DFT results

compound  space group  functional  shortest center-to-vertex distance in the O coordination polyhedron [Å]  maximum distance from O to its first-shell neighbors [Å]
Mg5Zn2O7  C2/m  PBE  2.111  2.164